{"compound": "GaBNAs", "space_group": "P6̄m2", "method": "PBE+D3(BJ)", "hole eff. mass (directional harmonic avg.) [mₑ]": 0.174}
{"compound": "bismuth scandium oxide", "space_group": "I4/mcm", "method": "mBJ", "hole eff. mass (directional harmonic avg.) [mₑ]": 0.885}
{"compound": "scandium orthoniobate", "space_group": "I4̄m2", "method": "DFT-r2SCAN", "hole eff. mass (directional harmonic avg.) [mₑ]": 2.445}
{"compound": "ordered Sr₀.₅Ca₀.₅O", "space_group": "R3̄m", "system": "+1.2% uniaxial deformation along [0001]", "method": "DFT-PBEsol", "hole eff. mass (directional harmonic avg.) [mₑ]": 0.809}
{"compound": "Ag2In2GeS6", "space_group": "Cc", "method": "DFT-PBEsol", "hole eff. mass (directional harmonic avg.) [mₑ]": 0.932}
{"compound": "ordered Sc₀.₅In₀.₅N", "space_group": "R3̄m", "method": "PBE+D2", "hole eff. mass (directional harmonic avg.) [mₑ]": 0.411}
{"compound": "barium dioxide", "space_group": "Pnma", "system": "at p = 3 GPa", "method": "DFT-r2SCAN", "remark": "doubtful", "hole eff. mass (directional harmonic avg.) [mₑ]": 2.440}
{"compound": "ordered GeSe₀.₅Te₀.₅", "space_group": "Cm", "system": "under biaxial strain of +2% in the (010) plane", "method": "GLLB-SC", "hole eff. mass (directional harmonic avg.) [mₑ]": 0.284}